kyawthuite (bismuth antimonate), Bi antisite on the Sb site; r2SCAN with HSE06 band edges (remark: further charges may be stable); emission linewidth at 300 K for hole capture by the -2 charge state: 0.58 eV
4H-silicon carbide (P6₃mc), defect pair of a P-on-C substitution and a F-on-C substitution; r²SCAN (remark: F_C–P_C(+4) may not be converged); association energy (isolated defects minus complex) for F_{C}⁺³ + P_{C}⁺¹ ⇌ (F_{C}–P_{C})⁺⁴: -1.16 eV